(111) CaF2-type NiSi2 surface, 15.7 Å thick film | PET-OMat-S (machine-learned potential) | surface energy: 1.11 J m-2
Ti (P6/mmm), (11-20) surface, 11.4 Å film | EAM (force field) | surface energy: 1.17 J m-2 [measured: Ti (P63/mmc): mean surface energy 1.7 J/m²]
(100) LaSbTe surface (P4/nmm), 8.8 Å thick film | PET-OMAD-S (machine-learned potential) | surface energy: 0.57 J m-2
(10-10) TaMoN2 surface (P-3m1), 5.0 Å thick film | SevenNet-l3i5 (machine-learned potential) | surface energy: 1.46 J m-2
(10-10) wurtzite ZnO surface, 8.4 Å thick film | DFT (PBEsol) | surface energy: 0.99 J m-2
(111) fluorite CaF2 surface, 15.7 Å thick film | SevenNet-l3i5 (machine-learned potential) | surface energy: 0.38 J m-2 [measured: surface energy 0.45 J/m² (fluorite, single crystal, (111) face, cleavage)]
(11-20) NiAs-type CrSb surface (P63/mmc), 5.9 Å thick film | DFT (PBEsol) | surface energy: 1.34 J m-2
RhSi (P21/c), (010) surface, 9.2 Å film | PET-MAD-S 1.6 (machine-learned potential) | surface energy: 1.87 J m-2
Ga2Al3P3As2 (Cm), (010) surface, 7.8 Å film | PET-OMAD-S (machine-learned potential) | surface energy: 0.85 J m-2
Al2PAs (P3m1), (11-20) surface, 5.9 Å film | DFT (PBEsol) | surface energy: 0.86 J m-2
(010) In2GaAl3P3As3 surface (Cm), 12.1 Å thick film | DFT (PBEsol) | surface energy: 0.77 J m-2
(110) half-Heusler ScAuSn surface (F-43m), 16.1 Å thick film | SevenNet-l3i5 (machine-learned potential) | surface energy: 0.79 J m-2
(110) B3 AlSb surface, 13.2 Å thick film | DFT (PBE) | surface energy: 0.55 J m-2
(001) FeSi-type PtAl surface, 7.3 Å thick film | DFT (PBEsol) | surface energy: 1.63 J m-2
(100) Ni3Fe surface (I4/mmm), 3.5 Å thick film | DFT (PBE) | surface energy: 2.28 J m-2
(100) PtNi5 surface (Cmmm), 7.2 Å thick film | DFT (PBE) | surface energy: 2.10 J m-2
(001) CaCl2-type CaBr2 surface (Pnnm), 4.3 Å thick film | optB86b-vdW (remark: doubtful: it includes the strain energy of another functional's geometry) | surface energy: 0.33 J m-2
(10-10) wurtzite AlP surface (P63mc), 10.0 Å thick film | PBE+D3(BJ) (remark: doubtful: it includes the strain energy of another functional's geometry) | surface energy: 1.07 J m-2
Ni2InSb (Pmn21), (010) surface, 6.1 Å film | DFT (PBEsol) | surface energy: 1.10 J m-2
MgHgS2 (R3m), (11-20) surface, 6.1 Å film | PET-MAD-S 1.6 (machine-learned potential) | surface energy: 0.48 J m-2
FeAl (Pm-3m), (110) surface, 16.3 Å film | SevenNet-l3i5 (machine-learned potential) | surface energy: 1.53 J m-2
(11-20) ScAlO3 surface (R3c), 10.2 Å thick film | SevenNet-l3i5 (machine-learned potential) | surface energy: 1.44 J m-2
(001) Ta2NbSi6 surface (C222), 6.6 Å thick film | DFT (PBE) | surface energy: 2.37 J m-2
(0001) AuAg2 surface (P-3m1), 14.5 Å thick film | EAM (force field) | surface energy: 0.78 J m-2